a Si dangling bond (backed by three C) with P in place of the Si near the interface of SiO2 on the polar faces of 4H-SiC, 0.8 Å into the 4H-SiC from interface 1, the Si face, (0001), of 4H-SiC against SiO2; TASK (remark: one site in one model; one charge is only metastable; the same calculation in HSE06 missed its lab check); transition level above valence band of 4H-SiC (+2/+1) -0.25 eV